## CsMgPdF₅ (Imma)
r2SCAN results
Bader volume averaged over Cs sites: 34.6 Å3
Bader volume averaged over Mg sites: 4.5 Å3
Bader volume averaged over Pd sites: 17.6 Å3
Bader volume averaged over F sites: 14.5 Å3

## Fe2Ni9Ga (P4/mmm)
r2SCAN results
DOS at the Fermi level: 0.49 per eV per atom

## HfGe₂F₈ (C2/m)
r2SCAN+rVV10 results
remark: elastically unstable
elastic constant C11: 47.9 GPa
elastic constant C12: 2.0 GPa
elastic constant C13: 14.9 GPa
elastic constant C22: 123 GPa
elastic constant C23: 13.4 GPa
elastic constant C33: 32.7 GPa

## cubic Lu₂O₃
r2SCAN + spin-orbit coupling results
valence-band spin splitting: 0.00 meV
valence-band spin-splitting strength α_v: 0.00 eV Å
conduction-band spin splitting: 0.00 meV
SOC-induced spin-splitting parameter α (conduction band): 0.00 eV Å